Computed values

PBEsol gives PmTmMg₂ (space group Fm3̄m) a full-QHA α_V/3 at 300 K (PBEsol) of 15.6 ppm/°C and a PBEsol adiabatic pressure derivative of temperature (∂T/∂p)_S at 300 K of 8.6 K/GPa.